Simulation summary

Formula, Symmetry, Functional, Remark, Hole mass (harmonic mean over directions) [m_e]
Na3AlF6, I4/mmm, LDA, doubtful, 5.451